compound & symmetry & method & cell efficiency in sunlight [%] & fill factor in sunlight [%] & short-circuit current per watt in sunlight [mA/W] & open-circuit voltage in sunlight [V] \\
\hline
Ag2ZnSnTe4 & I-4 & a photovoltaic cell's simulation (drift-diffusion, with HSE06's gap and AMSET on r2SCAN's bands) & 6.26 & 56 & 472 & 0.24 \\